DFT results

NaH3NBr (P21, monoclinic) by HSE06+BSE -> binding energy E_b of the lowest-energy direct exciton 1.265 eV, excitation energy of the lowest-lying bright excitonic state 4.094 eV, refractive index at 589 nm including excitonic effects 1.736
MgSi2O5 (Cmcm, orthorhombic) by HSE06+BSE -> binding energy E_b of the lowest-energy direct exciton 0.938 eV, excitation energy of the lowest-lying bright excitonic state 5.959 eV, refractive index at 589 nm including excitonic effects 1.734
C3H9ClSi (P21/m, monoclinic) by HSE06+BSE -> binding energy E_b of the lowest-energy direct exciton 1.606 eV, excitation energy of the lowest-lying bright excitonic state 5.642 eV, refractive index at 589 nm including excitonic effects 1.696
C4H5N3O2 (P1, triclinic), -2% uniaxial strain along [010] by HSE06+BSE -> binding energy E_b of the lowest-energy direct exciton 2.629 eV, excitation energy of the lowest-lying bright excitonic state 2.271 eV
CaB2O3F2 (P31m, trigonal) by HSE06+BSE -> binding energy E_b of the lowest-energy direct exciton 1.235 eV, excitation energy of the lowest-lying bright excitonic state 7.783 eV, refractive index at 589 nm including excitonic effects 1.659
CaHfO3 (R-3, rhombohedral) by HSE06+BSE -> binding energy E_b of the lowest-energy direct exciton 0.845 eV, excitation energy of the lowest-lying bright excitonic state 5.999 eV, refractive index at 589 nm including excitonic effects 2.014
ScPbIO6 (P312, trigonal) by G0W0+BSE -> binding energy E_b of the lowest-energy direct exciton 0.452 eV, excitation energy of the lowest-lying bright excitonic state 4.159 eV, refractive index at 589 nm including excitonic effects 2.004
Cd2SbPO6 (Cmcm) by HSE06+BSE -> binding energy E_b of the lowest-energy direct exciton 0.887 eV, refractive index at 589 nm including excitonic effects 1.972